TaIrCo4 (space group F-43m)
functional: GGA-PBEsol
elastic constant C44: 113.2 GPa
largest spin moment on one atom: 1.257 μB
magnetocrystalline anisotropy (positive for an easy axis): 0.000 meV/atom
magnetocrystalline anisotropy per volume (positive for an easy axis): 0.000 MJ/m³
orbital moment of the most magnetic element: 0.053 μB
Poisson's ratio (Hill average): 0.306